cooperite (PtS), n-type carriers | PBEsol on HSE06 bands with spin–orbit coupling (remark: Along at least one direction, the mobility isn't converged) | a-axis conductivity mass at 300 K 0.48 m_0 | transport effective mass in the c direction at 300 K 0.24 m_0
rhombohedral BiMg2ZrO6 [No. 146] | r2SCAN and HSE06 | square of the largest thickness-shear coupling factor k 1.9 % | largest effective e31 of a substrate-clamped film 0.90 C/m2 | maximum harvesting FOM (e31,f)²/(ε_0ε_r) 4.4 GPa